First-principles data

r2SCAN predicts that an O atom (bonded to 3 Ga; 3.77 Å from the defect) at an O vacancy holding two H (charge +2; as one H on metal and a hydroxyl; the missing O was bonded to 3 Ga; nearest metals Ga at 1.9 Å, Ga at 1.9 Å, Ga at 3.1 Å, Ga at 3.8 Å and Ga at 3.9 Å) in In-Ga-O in the amorphous phase (In:Ga at. ratio 1:5) (remark: such values missed their lab check; a learned potential made the glass) has a ¹⁷O NMR quadrupolar coupling parameter C_Q of 4.28 MHz and an electric field gradient asymmetry parameter of 0.35.

r²SCAN+rVV10 gives the short-circuited WSi₂/o-HfO₂/WSi₂ heterostructure (polar Pca2_1 phase, Si-terminated electrodes, all layers (001)-oriented) (8 cation planes thick, tetragonal WSi2 strained to fit the film, abrupt single-domain model, polarization counted from cubic fluorite, polarized from bottom to top, with one O moved from the film's outermost layer into the electrode at the top interface, one per 52 Å², neutral cell, planes counted from the interface that the polarization points away from) (remark: not checked against measurements) a LDOS at EF (cation plane 1) of 0.071 per eV per cation, a LDOS at EF (cation plane 2) of 0.0027 per eV per cation, a LDOS at EF (cation plane 3) of 0.00018 per eV per cation, a LDOS at EF (cation plane 4) of 1.7e-05 per eV per cation, a LDOS at EF (cation plane 5) of 2.6e-05 per eV per cation and a LDOS at EF (cation plane 6) of 0.00035 per eV per cation.

r²SCAN+rVV10//rev-vdW-DF2 gives Si3H8 adsorbed on Si-terminated tetragonal WSi2(112) precovered with 4.0 N(CH3)2 per nm² (1.24 nm² cell) (remark: the same calculation in rev-vdW-DF2 missed its lab check on clean surfaces) an Ead (negative = bound) of -0.44 eV and a ΔΔE_ads vs. clean surface (positive = weaker binding) of 0.08 eV.

HSE06 on r²SCAN geometries gives an O atom (bonded to 3 In and 1 Zn; 3.19 Å from the defect) at an O vacancy (charge +2; the missing O was bonded to 2 In and 2 Zn; nearest metals Zn at 2.0 Å, In at 2.2 Å, Zn at 2.3 Å, In at 2.4 Å and In at 3.6 Å) in In-Zn-O in the amorphous phase (In:Zn at. ratio 2:1) (remark: such values missed their lab check; a learned potential made the glass; includes a lasting rearrangement of the glass) a ¹⁷O NMR quadrupolar coupling parameter C_Q of 3.75 MHz.

TASK predicts that Cu on In's site near the interface of amorphous HfO2 on amorphous In3GaZn2O8 (0.6 Å into the amorphous In3GaZn2O8 from interface 2, at a site bonded to 6 O) (remark: one site in one model; not converged with the cell's size) has an effective correlation energy U_eff at charge state -1 of 1.92 eV.

RPBE ΔSCF on r²SCAN+rVV10 geometries gives a Ru atom (bonded to 4 C, and to 2 Si and 2 Ti of the surface) of intact adsorbed RuCp2 on bare, unpassivated (001) surface of the C54 polymorph of TiSi₂ (surface coverage 0.64 nm⁻²) (remark: not checked against measurements; the thin slab distorts; the surface is metastable, as it has a lower form; partly dissociated, with a bond stretched by over 18%; a bond of the surface opens; less sure for a transition metal in a compound) a core-level Ru 3d5/2 binding-energy shift (relative to Ru bonded to 10 C in gaseous RuCp2, after adding the adsorbate-free surface's work function) of -2.76 eV.

B3LYP-D4/C-PCM predicts that the second transition state in the aqueous oxidation of the Si-Si bond of Si(OH)3-Si(SiH3)2GeH3 (a cluster model of SiGe) by peracetic acid (3 further explicit waters, etchant at 1 mol/L, multistep oxidation; at this point: H transfer) has a Si–Si distance to the leaving group of 2.369 Å and a magnitude of the imaginary frequency ν‡ of 542 cm⁻¹.

HSE06 gives carbon at the oxygen position in polar orthorhombic HfO₂ (Pca2₁) (O sublattice position coordinated by 4 Hf atoms, mean separation 2.18 Å, total spin magnetization 0 μB (charge state +4), 1 μB (charge state +3), metastable state of the +4 defect) (remark: it has rearranged away from the named sites; from an extrapolated curve; such barriers missed their lab check, and real ones can be far lower) a classical electron capture barrier at charge +4 from the configuration coordinate diagram of 1.23 eV.